First-principles data

| formula | system | functional | remark | energy at the top of the minimum-energy path relative to the unreacted neutral dangling bond and isolated H<sub>2</sub>S [eV] |
|---|---|---|---|---|
| As dangling bond (back-bonds to one As, one Ga and one In) near Al<sub>2</sub>O<sub>3</sub> on In<sub>0.5</sub>Ga<sub>0.5</sub>As(001) with an As-terminated surface | 1.4 Å into the In0.5Ga0.5As from interface 2, the lower As-terminated (001) face of In0.5Ga0.5As against Al2O3, total charge 0, reaction: among the atoms of As• + H2S, a step that forms As-S | DFT (r2SCAN) | one path at one site in one model; a more direct path may be much lower; a doubtful saddle; no saddle lies above both ends; not checked against measurements | -0.18 |